Relaxed structures from a DFT study of these cases:
- MoO2Cl2 adsorbed on a full inhibitor layer of aniline (bound by aniline → C6H6N* + ½ H2; 4.3 per nm²) on bare NiAl(110)
- the reaction MoO2Cl2 → MoOCl2* + O* at a full inhibitor layer of aniline (bound by aniline → C6H6N* + ½ H2; 4.3 per nm²) on bare NiAl(110)
- the reaction [C6H6N]* + MoO2Cl2 → Cl* + [C6H6N]MoO2Cl at a full inhibitor layer of aniline (bound by aniline → C6H6N* + ½ H2; 4.3 per nm²) on bare NiAl(110)
- the reaction MoO2Cl2 → MoO2Cl* + Cl* at a full inhibitor layer of aniline (bound by aniline → C6H6N* + ½ H2; 4.3 per nm²) on bare NiAl(110)
- MoO2Cl2 adsorbed on a full inhibitor layer of aniline (bound by aniline → C6H6N* + ½ H2; 4.3 per nm²), less one molecule per cell, on bare NiAl(110)

They can include metastable forms and reference structures, such as a clean host or a free molecule. Learned potentials proposed many of the starting structures, and made any amorphous part.

A slab (Al32C24Cl2H24MoN4Ni32O2), relaxed in r2SCAN+rVV10 with the first 32 atoms held:
121
Lattice="11.4299 0 0 -5.7149 8.0822 0 0 0 30" pbc="T T F"
Al 1.429 0 6
Al 4.286 0 6
Al 7.144 0 6
Al 10.001 0 6
Ni 0 2.021 6
Ni 2.857 2.021 6
Ni 5.715 2.021 6
Ni 8.572 2.021 6
Al -1.429 4.041 6
Al 1.429 4.041 6
Al 4.286 4.041 6
Al 7.144 4.041 6
Ni -2.857 6.062 6
Ni 0 6.062 6
Ni 2.857 6.062 6
Ni 5.715 6.062 6
Ni 0 0 8.021
Ni 2.857 0 8.021
Ni 5.715 0 8.021
Ni 8.572 0 8.021
Al -1.429 2.021 8.021
Al 1.429 2.021 8.021
Al 4.286 2.021 8.021
Al 7.144 2.021 8.021
Ni -2.857 4.041 8.021
Ni 0 4.041 8.021
Ni 2.858 4.041 8.021
Ni 5.715 4.041 8.021
Al -4.286 6.062 8.021
Al -1.429 6.062 8.021
Al 1.429 6.062 8.021
Al 4.286 6.062 8.021
Al 7.129 0.005 10.004
Ni 2.899 2.005 10.032
Ni 5.675 2.047 10.003
Al -1.456 4.032 10.05
Al 1.464 4.009 10.017
Al 4.26 4.049 10.031
Al 7.195 4.023 10.022
Al 4.294 8.048 10.048
Al -4.31 8.07 10.035
Al -1.403 8.057 9.959
Ni -0.052 1.997 10.065
Ni 8.593 2.005 10.071
Ni 0.032 6.044 10.055
Ni 2.78 6.036 10.083
Ni 5.751 6.048 10.053
Ni -2.878 6.062 10.066
Ni 2.969 0.039 11.817
Ni 0.062 4.065 11.834
Ni 5.781 4.072 11.837
Ni -0.029 8.065 11.891
Ni 2.794 8.058 11.891
Al 1.415 2.003 11.995
Al 7.063 1.99 12.036
Ni 2.888 4.043 12.044
Al 4.255 6.071 12.016
Ni 0.008 0.002 12.059
Ni 8.572 4 12.091
Al -1.438 6.064 12.07
Al 9.988 1.935 12.238
Al -4.237 6.012 12.242
Al 4.305 1.985 12.26
Al 1.4 6.081 12.501
N 3.703 3.179 13.705
N -4.849 7.167 13.658
N -1.959 2.994 13.766
H -1.25 3.691 13.986
H 4.507 3.731 14.006
H -4.137 7.813 13.998
H 1.052 2.903 14.19
H 7.697 0.96 14.29
H -0.784 7.296 14.319
N 1.465 5.862 14.355
H 10.017 0.024 14.713
H 2.303 5.378 14.664
C 5.869 6.65 14.799
C 3.072 2.685 14.885
C 1.692 2.508 14.978
C 8.844 2.658 14.995
C 7.936 1.604 15.134
H 7.314 5.097 15.153
C 4.695 7.248 15.247
C -0.6 6.773 15.252
C 0.586 6.027 15.4
C 6.39 5.554 15.492
H 4.939 2.484 15.929
C 3.863 2.363 15.993
H -1.54 4.214 16.046
C 1.115 1.971 16.128
C -2.248 3.397 16.136
H -2.405 7.489 16.146
H 0.039 1.845 16.178
C -1.496 6.918 16.301
C 7.372 1.315 16.373
C 4.046 6.761 16.377
H 6.669 0.492 16.452
C 5.738 5.068 16.617
C 0.84 5.463 16.668
H 3.137 7.242 16.717
H 1.739 4.871 16.808
H 6.152 4.221 17.15
C 4.562 5.667 17.059
C 1.907 1.664 17.225
C 3.282 1.881 17.156
C 8.636 3.091 17.373
C 7.718 2.051 17.5
C -1.224 6.372 17.551
C -0.043 5.65 17.721
H 4.055 5.276 17.934
H 3.917 1.646 18.003
H 1.458 1.269 18.129
H -2.509 3.681 18.237
H -1.918 6.491 18.373
H 7.281 1.818 18.463
H 0.182 5.206 18.685
O 5.811 4.058 19.756
Cl 5.86 7.297 19.999
O -3.138 5.157 20.158
Mo 6.661 5.263 20.573
Cl 6.429 4.98 22.799

A slab (Al32C24Cl2H24MoN4Ni32O2), relaxed in r2SCAN+rVV10 with the first 32 atoms held:
121
Lattice="11.4299 0 0 -5.7149 8.0822 0 0 0 30" pbc="T T F"
Al 1.429 0 6
Al 4.286 0 6
Al 7.144 0 6
Al 10.001 0 6
Ni 0 2.021 6
Ni 2.857 2.021 6
Ni 5.715 2.021 6
Ni 8.572 2.021 6
Al -1.429 4.041 6
Al 1.429 4.041 6
Al 4.286 4.041 6
Al 7.144 4.041 6
Ni -2.857 6.062 6
Ni 0 6.062 6
Ni 2.857 6.062 6
Ni 5.715 6.062 6
Ni 0 0 8.021
Ni 2.857 0 8.021
Ni 5.715 0 8.021
Ni 8.572 0 8.021
Al -1.429 2.021 8.021
Al 1.429 2.021 8.021
Al 4.286 2.021 8.021
Al 7.144 2.021 8.021
Ni -2.857 4.041 8.021
Ni 0 4.041 8.021
Ni 2.858 4.041 8.021
Ni 5.715 4.041 8.021
Al -4.286 6.062 8.021
Al -1.429 6.062 8.021
Al 1.429 6.062 8.021
Al 4.286 6.062 8.021
Al 7.125 0.002 9.998
Ni 2.902 2 10.032
Ni 5.677 2.044 10.004
Al -1.456 4.027 10.05
Al 1.461 4.002 10.017
Al 4.259 4.048 10.032
Al 7.198 4.021 10.023
Ni 0.027 6.037 10.045
Al -4.307 8.066 10.036
Al -1.399 8.055 9.96
Ni -0.056 1.991 10.066
Ni 8.592 1.998 10.072
Ni 2.771 6.031 10.081
Ni 5.755 6.042 10.053
Ni -2.869 6.062 10.061
Al 4.291 8.04 10.051
Ni 2.977 0.034 11.819
Ni 0.061 4.059 11.838
Ni 5.781 4.065 11.837
Ni 2.775 8.045 11.89
Ni -0.023 8.058 11.899
Al 1.415 1.998 11.993
Al 7.063 1.984 12.042
Ni 2.88 4.041 12.044
Al 4.253 6.066 12.012
Ni 8.575 3.989 12.088
Al -1.43 6.057 12.073
Ni -5.702 8.075 12.055
Al 9.984 1.916 12.234
Al -4.234 6.002 12.235
Al 4.307 1.981 12.26
Al 1.39 6.074 12.53
N -4.843 7.161 13.648
N 3.699 3.176 13.704
N -1.951 2.971 13.763
H -1.242 3.671 13.973
H 4.504 3.727 14.002
H -4.125 7.802 13.986
H 1.052 2.869 14.2
H 7.734 0.919 14.33
N 1.482 5.838 14.381
H -0.771 7.269 14.401
H 2.321 5.343 14.671
H 4.268 8.038 14.66
C 5.886 6.646 14.795
C 3.077 2.671 14.884
C 1.7 2.474 14.981
C 8.856 2.649 14.997
C 7.965 1.583 15.159
H 7.385 5.158 15.199
C 4.687 7.21 15.219
C -0.566 6.74 15.327
C 0.622 5.991 15.442
C 6.443 5.589 15.519
H 4.951 2.496 15.922
C 3.878 2.351 15.986
H -1.559 4.25 16.012
C 1.136 1.912 16.125
C -2.253 3.423 16.119
H 0.062 1.77 16.179
H -2.352 7.438 16.266
C 7.405 1.314 16.405
C 4.05 6.727 16.358
C -1.439 6.871 16.397
H 6.72 0.479 16.504
C 5.802 5.11 16.654
C 0.9 5.41 16.698
H 3.12 7.18 16.68
H 1.8 4.815 16.814
C 3.309 1.835 17.14
C 4.601 5.673 17.072
C 1.939 1.59 17.21
H 6.249 4.295 17.209
C 8.625 3.144 17.358
C 7.731 2.088 17.512
C -1.143 6.309 17.635
C 0.041 5.585 17.772
H 3.948 1.584 17.979
H 4.101 5.293 17.955
H 1.504 1.156 18.101
H -2.538 3.767 18.202
H 7.299 1.869 18.481
H -1.825 6.428 18.468
H 0.292 5.132 18.726
O 6.053 7.278 19.552
Cl 2.808 7.363 19.743
Cl -0.656 2.236 19.966
Mo 10.561 0.026 20.38
O 5.049 7.822 22.021

A slab (Al32C24Cl2H24MoN4Ni32O2), relaxed in r2SCAN+rVV10 with the first 32 atoms held:
121
Lattice="11.4299 0 0 -5.7149 8.0822 0 0 0 30" pbc="T T F"
Al 1.429 0 6
Al 4.286 0 6
Al 7.144 0 6
Al 10.001 0 6
Ni 0 2.021 6
Ni 2.857 2.021 6
Ni 5.715 2.021 6
Ni 8.572 2.021 6
Al -1.429 4.041 6
Al 1.429 4.041 6
Al 4.286 4.041 6
Al 7.144 4.041 6
Ni -2.857 6.062 6
Ni 0 6.062 6
Ni 2.857 6.062 6
Ni 5.715 6.062 6
Ni 0 0 8.021
Ni 2.857 0 8.021
Ni 5.715 0 8.021
Ni 8.572 0 8.021
Al -1.429 2.021 8.021
Al 1.429 2.021 8.021
Al 4.286 2.021 8.021
Al 7.144 2.021 8.021
Ni -2.857 4.041 8.021
Ni 0 4.041 8.021
Ni 2.858 4.041 8.021
Ni 5.715 4.041 8.021
Al -4.286 6.062 8.021
Al -1.429 6.062 8.021
Al 1.429 6.062 8.021
Al 4.286 6.062 8.021
Al 1.41 0.006 10.003
Ni 2.916 2.033 10.016
Al -1.42 4.036 10.008
Al 1.402 4.011 10.034
Al 4.274 4.04 9.991
Al 7.174 4.034 9.954
Ni 5.784 6.074 9.996
Al -1.399 8.081 9.955
Al 1.433 8.068 10.027
Ni -0.087 1.991 10.084
Ni 5.737 2.038 10.072
Ni -0.011 6.049 10.127
Ni 2.792 6.024 10.079
Ni -2.872 6.065 10.084
Al 4.24 8.056 10.081
Ni 8.513 1.99 10.205
Ni 2.933 0.09 11.777
Ni 5.8 4.082 11.79
Ni 5.668 0.046 11.902
Ni 2.87 4.018 11.943
Ni 8.567 3.981 11.867
Al 4.362 6.006 11.903
Al 1.431 2.014 11.95
Ni -0.024 4.004 12.006
Ni -5.661 8.078 12.004
Al -1.474 6.174 12.144
Ni 2.697 8.061 12.056
Al 9.985 1.88 12.191
Al 4.33 2.033 12.214
Al 1.413 5.998 12.188
Al 7.154 6.027 12.435
Al 7.115 2.061 12.511
O -2.708 5.386 13.294
N 3.586 2.984 13.7
N 2.265 6.866 13.7
N -4.922 7.279 13.741
H 3.16 6.418 13.891
H -4.204 7.992 13.88
O 9.781 1.989 14.006
H 4.096 3.826 13.958
H 6.438 3.444 14.228
Cl 0.012 4.436 14.209
Mo -2.309 3.614 14.283
H -0.171 7.89 14.406
H 3.44 0.395 14.469
N 7.172 2.778 14.499
C 2.976 2.459 14.872
C 1.699 7.015 14.994
C 5.91 7.15 15.036
C 3.003 1.095 15.177
H -0.16 1.166 15.21
H 6.324 5.061 15.248
C 0.402 7.458 15.225
H 2.42 4.391 15.591
C 11.22 0.215 15.717
C 5.935 5.944 15.733
C 6.918 2.35 15.838
C 2.469 3.339 15.827
H 3.48 6.265 15.912
H 4.983 3.262 15.951
H 8.795 1.327 16.06
C 2.449 6.551 16.075
Cl -2.468 4.741 16.325
C 2.565 0.648 16.42
C 5.749 2.724 16.489
C -0.157 7.311 16.484
C 7.898 1.667 16.559
H -3.154 7.666 16.63
H -1.164 7.647 16.656
C 10.863 0.165 17.054
C 2.068 2.895 17.075
C 5.605 5.899 17.084
C 1.884 6.402 17.33
C 2.134 1.544 17.386
C 0.559 6.752 17.534
H 10.595 1.085 17.56
H 5.699 4.963 17.616
C 5.571 2.463 17.842
H 1.697 3.615 17.796
C 5.21 7.049 17.752
C 7.726 1.427 17.911
H 2.492 6.015 18.14
H 4.65 2.773 18.32
H 1.818 1.182 18.356
H 8.499 0.899 18.455
H 0.094 6.637 18.505
C 6.569 1.832 18.567
H 4.97 7.012 18.809
H 6.443 1.64 19.625

A slab (Al32C24Cl2H24MoN4Ni32O2, net moment 1.7 μB), relaxed in r2SCAN+rVV10 with the first 32 atoms held:
121
Lattice="11.4299 0 0 -5.7149 8.0822 0 0 0 30" pbc="T T F"
Al 1.429 0 6
Al 4.286 0 6
Al 7.144 0 6
Al 10.001 0 6
Ni 0 2.021 6
Ni 2.857 2.021 6
Ni 5.715 2.021 6
Ni 8.572 2.021 6
Al -1.429 4.041 6
Al 1.429 4.041 6
Al 4.286 4.041 6
Al 7.144 4.041 6
Ni -2.857 6.062 6
Ni 0 6.062 6
Ni 2.857 6.062 6
Ni 5.715 6.062 6
Ni 0 0 8.021
Ni 2.857 0 8.021
Ni 5.715 0 8.021
Ni 8.572 0 8.021
Al -1.429 2.021 8.021
Al 1.429 2.021 8.021
Al 4.286 2.021 8.021
Al 7.144 2.021 8.021
Ni -2.857 4.041 8.021
Ni 0 4.041 8.021
Ni 2.858 4.041 8.021
Ni 5.715 4.041 8.021
Al -4.286 6.062 8.021
Al -1.429 6.062 8.021
Al 1.429 6.062 8.021
Al 4.286 6.062 8.021
Al 1.407 0.012 10.001
Ni 2.918 2.031 10.015
Al -1.422 4.035 10.014
Al 1.409 4.009 10.026
Al 4.276 4.041 9.986
Al 7.17 4.035 9.957
Ni 5.785 6.08 9.995
Al -1.397 8.081 9.953
Al 1.437 8.072 10.035
Ni -0.09 1.992 10.091
Ni 5.739 2.038 10.079
Ni -0.007 6.048 10.113
Ni 2.798 6.025 10.069
Ni -2.873 6.067 10.081
Al 4.237 8.064 10.083
Ni 8.513 2.001 10.234
Ni 2.93 0.081 11.772
Ni 5.784 4.086 11.791
Ni 5.661 0.034 11.902
Ni 2.879 4.021 11.935
Ni 8.552 3.999 11.871
Al 4.36 6.017 11.902
Ni 0.051 0.012 12
Al 1.437 2.021 11.952
Ni 0.002 4.015 11.984
Al -1.473 6.158 12.143
Ni 2.707 8.051 12.063
Al 9.985 1.9 12.224
Al 4.322 2.024 12.21
Al 1.415 6.006 12.179
Al 7.148 6.034 12.414
Al 7.107 2.045 12.515
O -2.726 5.392 13.303
N 3.574 2.96 13.703
N 2.265 6.831 13.706
N -4.928 7.283 13.72
H 3.158 6.375 13.89
H -4.2 7.985 13.865
O 9.701 1.995 13.985
H 4.062 3.814 13.961
H 6.369 3.458 14.228
Cl -0.014 4.402 14.2
N 7.096 2.769 14.443
Mo -2.369 3.674 14.357
H -0.166 7.851 14.424
H 3.448 0.367 14.461
C 2.968 2.425 14.874
C 1.706 6.974 15.003
C 5.909 7.155 15.018
H -0.243 1.158 15.149
C 3.006 1.06 15.172
C 0.41 7.419 15.241
H 6.398 5.085 15.261
H 2.389 4.349 15.597
C 11.185 0.218 15.68
C 5.979 5.962 15.733
C 6.88 2.333 15.791
C 2.451 3.297 15.83
H 3.491 6.22 15.911
H 8.737 1.262 15.962
H 4.974 3.299 15.958
C 2.461 6.509 16.079
C 2.573 0.604 16.414
Cl -2.435 4.719 16.444
C 7.865 1.628 16.485
C 5.74 2.74 16.475
C -0.14 7.279 16.503
H -3.138 7.621 16.62
H -1.145 7.621 16.682
C 10.843 0.178 17.021
C 2.059 2.845 17.078
C 5.658 5.928 17.087
C 1.904 6.365 17.339
C 2.138 1.493 17.385
H 10.552 1.098 17.514
H 5.786 5.003 17.633
C 0.582 6.722 17.55
C 5.232 7.076 17.738
C 7.723 1.4 17.844
C 5.591 2.483 17.831
H 1.681 3.559 17.802
H 2.515 5.978 18.146
H 4.688 2.812 18.332
H 8.497 0.856 18.369
H 1.827 1.125 18.354
C 6.595 1.832 18.53
H 0.124 6.612 18.526
H 5.002 7.05 18.797
H 6.493 1.643 19.592

A slab (Al32C24Cl2H24MoN4Ni32O2), relaxed in r2SCAN+rVV10 with the first 32 atoms held:
121
Lattice="11.4299 0 0 -5.7149 8.0822 0 0 0 30" pbc="T T F"
Al 1.429 0 6
Al 4.286 0 6
Al 7.144 0 6
Al 10.001 0 6
Ni 0 2.021 6
Ni 2.857 2.021 6
Ni 5.715 2.021 6
Ni 8.572 2.021 6
Al -1.429 4.041 6
Al 1.429 4.041 6
Al 4.286 4.041 6
Al 7.144 4.041 6
Ni -2.857 6.062 6
Ni 0 6.062 6
Ni 2.857 6.062 6
Ni 5.715 6.062 6
Ni 0 0 8.021
Ni 2.857 0 8.021
Ni 5.715 0 8.021
Ni 8.572 0 8.021
Al -1.429 2.021 8.021
Al 1.429 2.021 8.021
Al 4.286 2.021 8.021
Al 7.144 2.021 8.021
Ni -2.857 4.041 8.021
Ni 0 4.041 8.021
Ni 2.858 4.041 8.021
Ni 5.715 4.041 8.021
Al -4.286 6.062 8.021
Al -1.429 6.062 8.021
Al 1.429 6.062 8.021
Al 4.286 6.062 8.021
Al 7.123 0.031 9.986
Ni 5.663 2.038 10.028
Ni 8.617 2.037 10.046
Al -1.413 4.028 10.04
Al 1.424 4.009 9.968
Al 7.167 4.034 9.963
Al 4.248 4.054 10.006
Ni -0.032 6.056 9.971
Ni 2.845 6.068 10.037
Al -1.414 8.064 9.955
Ni -0.028 1.974 10.144
Ni 2.914 1.996 10.069
Ni 5.723 6.051 10.09
Al -4.273 8.052 10.109
Al 4.31 8.068 10.057
Ni -2.842 6.058 10.184
Ni 5.733 4.051 11.794
Ni 8.526 0.005 11.873
Ni 3.092 0.102 11.938
Ni 5.693 0.127 11.895
Ni 0.108 3.789 11.892
Ni 2.792 3.993 11.894
Ni 8.511 3.954 11.904
Al 1.388 6.114 11.94
Al 7.127 2.015 12.015
Al 1.514 1.9 12.056
Ni 5.65 8.032 12.095
Al -1.356 5.972 12.187
Al 4.179 6.03 12.196
Al 7.069 5.984 12.246
Al 9.961 1.948 12.448
Al 4.338 2.132 12.475
O 0.183 5.355 13.057
O -1.279 7.437 13.223
N 3.179 5.266 13.705
N -4.905 7.065 13.73
Cl -2.557 4.88 13.891
H -4.08 7.63 13.93
H 3.558 4.375 14.041
H 2.352 7.85 13.987
N -1.057 2.249 14.255
N 4.633 2.529 14.283
H -0.055 2.185 14.409
H 5.45 3.118 14.424
H 2.66 0.84 14.733
H 7.732 2.285 14.734
C 2.352 5.786 14.699
C 1.945 7.143 14.714
H 10.089 0.089 14.778
Mo -0.064 6.231 14.931
C 5.955 6.787 15.04
H 1.711 3.841 15.441
C 3.9 2.417 15.452
C -1.682 2.483 15.46
C 4.857 7.512 15.48
C 2.837 1.512 15.562
C 8.353 2.472 15.607
C 1.613 4.912 15.558
H 7.419 5.322 15.648
C 1.214 7.682 15.841
H 6.748 0.658 15.896
C 6.581 5.927 15.946
Cl -1.869 6.768 16.316
H 0.156 2.713 16.537
H 4.965 3.976 16.48
C -0.922 2.725 16.618
C 4.192 3.222 16.566
C 2.131 1.382 16.749
C 1.01 5.441 16.743
H 1.348 0.635 16.821
C 7.761 2.692 16.842
C 4.432 7.453 16.802
H 6.68 2.669 16.924
C 0.944 6.827 16.931
H 3.594 8.062 17.118
C 6.172 5.882 17.273
H 0.613 4.764 17.484
C 3.48 3.094 17.746
C 5.105 6.654 17.715
C -1.515 2.936 17.849
H 0.406 7.218 17.785
C 2.444 2.17 17.851
C 8.53 2.923 17.977
H 6.71 5.236 17.958
H 3.729 3.737 18.584
H -0.888 3.103 18.719
H 1.895 2.054 18.778
H 4.801 6.633 18.756
H 8.058 3.084 18.939

A slab (Al32C24H24N4Ni32), relaxed in r2SCAN+rVV10 with the first 32 atoms held:
116
Lattice="11.4299 0 0 -5.7149 8.0822 0 0 0 27.5" pbc="T T F"
Al 1.429 0 6
Al 4.286 0 6
Al 7.144 0 6
Al 10.001 0 6
Ni 0 2.021 6
Ni 2.857 2.021 6
Ni 5.715 2.021 6
Ni 8.572 2.021 6
Al -1.429 4.041 6
Al 1.429 4.041 6
Al 4.286 4.041 6
Al 7.144 4.041 6
Ni -2.857 6.062 6
Ni 0 6.062 6
Ni 2.857 6.062 6
Ni 5.715 6.062 6
Ni 0 0 8.021
Ni 2.857 0 8.021
Ni 5.715 0 8.021
Ni 8.572 0 8.021
Al -1.429 2.021 8.021
Al 1.429 2.021 8.021
Al 4.286 2.021 8.021
Al 7.144 2.021 8.021
Ni -2.857 4.041 8.021
Ni 0 4.041 8.021
Ni 2.858 4.041 8.021
Ni 5.715 4.041 8.021
Al -4.286 6.062 8.021
Al -1.429 6.062 8.021
Al 1.429 6.062 8.021
Al 4.286 6.062 8.021
Ni 2.88 1.986 10.037
Ni 5.679 2.048 10.012
Al -1.444 4.022 10.049
Al 1.458 3.999 10.015
Al 4.243 4.035 10.045
Al 7.205 4.01 10.018
Ni 0.026 6.038 10.037
Al -1.401 8.053 9.971
Al 1.404 8.079 9.997
Ni -0.042 1.998 10.055
Ni 8.602 1.985 10.052
Ni -2.87 6.04 10.07
Ni 2.775 6.03 10.062
Ni 5.75 6.031 10.051
Al 4.306 8.034 10.051
Al -4.313 8.055 10.05
Ni 2.963 0.021 11.832
Ni 5.8 4.051 11.826
Ni 0.091 4.078 11.857
Ni 2.781 8.023 11.867
Ni -0.015 8.054 11.911
Al 1.396 1.997 12.027
Al 7.096 1.961 12.045
Al 4.235 6.043 11.989
Ni -2.833 4.014 12.089
Ni 2.812 4.049 12.082
Al -1.425 6.068 12.061
Ni 5.73 8.026 12.106
Al 9.99 1.872 12.177
Al 4.318 1.971 12.199
Al 7.182 5.995 12.241
Al 1.369 6.054 12.612
N -1.964 3.009 13.632
N 3.738 3.1 13.643
N -4.804 7.144 13.73
H -1.14 3.533 13.929
H 4.449 3.763 13.956
H -4.017 7.739 13.987
H 4.071 6.385 14.279
N 1.299 6.528 14.432
H 7.02 3.558 14.622
H -1.115 5.34 14.558
H 2.026 7.202 14.664
C 3.158 2.519 14.826
C 8.868 2.495 14.83
H 1.46 3.816 14.858
C 6.111 6.588 14.931
H 4.757 1.095 15.054
C 4.794 6.153 15.057
C 7.59 2.868 15.237
H -0.815 1.34 15.307
C 1.974 3.009 15.368
C 3.84 1.488 15.482
C -0.647 5.521 15.52
C 9.627 1.643 15.639
C 0.585 6.199 15.566
H -3.434 6.757 15.943
C -4.462 6.426 16.026
C 4.353 5.519 16.216
H 3.327 5.177 16.276
C 7.087 2.415 16.455
C 1.494 2.505 16.574
H -2.245 4.597 16.598
C 3.359 0.987 16.685
C -1.304 5.129 16.679
H 6.096 2.721 16.766
C 1.086 6.513 16.845
C 9.132 1.218 16.863
H 2.025 7.048 16.913
H 0.586 2.921 16.997
H 3.902 0.189 17.182
C 2.186 1.498 17.236
C 6.518 5.836 17.196
C 7.86 1.606 17.276
C 5.211 5.364 17.296
H 9.741 0.568 17.484
C -0.777 5.424 17.932
H 7.206 5.721 18.027
C 0.421 6.133 17.998
H 1.811 1.103 18.173
H 7.468 1.27 18.229
H 4.862 4.885 18.204
H -1.292 5.114 18.834
H 0.85 6.386 18.962

A slab (Al32C24Cl2H24MoN4Ni32O2), relaxed in r2SCAN+rVV10 with the first 32 atoms held:
121
Lattice="11.4299 0 0 -5.7149 8.0822 0 0 0 30" pbc="T T F"
Al 1.429 0 6
Al 4.286 0 6
Al 7.144 0 6
Al 10.001 0 6
Ni 0 2.021 6
Ni 2.857 2.021 6
Ni 5.715 2.021 6
Ni 8.572 2.021 6
Al -1.429 4.041 6
Al 1.429 4.041 6
Al 4.286 4.041 6
Al 7.144 4.041 6
Ni -2.857 6.062 6
Ni 0 6.062 6
Ni 2.857 6.062 6
Ni 5.715 6.062 6
Ni 0 0 8.021
Ni 2.857 0 8.021
Ni 5.715 0 8.021
Ni 8.572 0 8.021
Al -1.429 2.021 8.021
Al 1.429 2.021 8.021
Al 4.286 2.021 8.021
Al 7.144 2.021 8.021
Ni -2.857 4.041 8.021
Ni 0 4.041 8.021
Ni 2.858 4.041 8.021
Ni 5.715 4.041 8.021
Al -4.286 6.062 8.021
Al -1.429 6.062 8.021
Al 1.429 6.062 8.021
Al 4.286 6.062 8.021
Al 4.291 4.042 9.937
Al 10.019 0.014 9.985
Ni 2.888 1.987 9.976
Ni 5.626 1.99 10.036
Al 1.491 4.039 9.974
Al 7.122 4.019 10.048
Ni 2.86 6.073 9.977
Al -1.397 8.029 9.988
Al -4.319 8.077 10.027
Al 7.127 0.031 10.081
Ni 8.618 2.039 10.093
Ni -0.005 2.061 10.124
Al -1.399 4.084 10.104
Ni -2.957 6.042 10.058
Ni 5.668 6.069 10.093
Ni 0.156 6.092 10.198
Ni 2.94 0.039 11.832
Ni 8.671 0.223 11.892
Ni 3.022 3.809 11.9
Ni 5.583 3.949 11.912
Ni 0.317 4.167 11.936
Ni 11.376 0.044 11.961
Al 1.468 1.944 12.041
Al 7.052 2.054 11.986
Al -1.524 6.071 11.964
Ni 5.519 0.127 12.131
Ni 8.464 4.081 12.076
Al 4.172 5.927 12.082
Al -1.397 2.154 12.223
Al 7.031 5.966 12.212
Al 1.272 6.424 12.785
Al 4.173 1.941 12.927
O 2.986 6.794 13.072
N -4.984 7.14 13.601
N -1.924 3.345 13.693
O 0.708 4.972 13.702
H -4.238 7.83 13.737
H -1.126 3.957 13.867
Mo 2.25 3.85 14.044
N 0.531 7.748 13.973
H 7.02 0.281 14.206
H 7 2.55 14.369
Cl 0.941 2.03 14.514
H -1.886 6.55 14.469
N 4.004 2.523 14.789
H 4.71 3.254 14.883
C 5.958 6.862 14.924
H 10.259 0.392 14.973
C 9.014 2.993 14.976
H 7.223 5.149 15.148
C 7.711 2.546 15.192
C 0.011 7.264 15.198
C -1.209 6.604 15.319
H 2.658 0.284 15.543
Cl 3.05 5.239 15.646
C 6.523 5.812 15.646
C 5.038 7.701 15.55
H -0.589 3.545 15.966
C 3.737 2.047 16.11
C -1.58 3.133 16.093
H 1.8 7.816 16.236
C 0.823 7.364 16.334
C 2.977 0.91 16.363
C 7.271 2.219 16.468
C -1.598 6.073 16.54
H 6.258 1.876 16.609
H -2.559 5.589 16.621
C 4.753 7.538 16.899
H 4.774 3.682 17.033
C 6.226 5.645 16.993
C 4.181 2.796 17.207
H 9.764 0.128 17.375
C 9.408 2.808 17.365
H 6.697 4.837 17.544
C 8.116 2.339 17.564
C 5.352 6.518 17.629
C 0.423 6.846 17.553
C 2.631 0.559 17.66
C -0.796 6.191 17.665
H -3.684 7.755 17.818
H -1.345 2.938 18.203
H 1.081 6.938 18.41
C 3.851 2.435 18.504
H 7.758 2.084 18.555
H -1.125 5.787 18.614
C 3.058 1.319 18.74
H 5.126 6.395 18.681
H 4.21 3.041 19.329
H 2.787 1.037 19.751
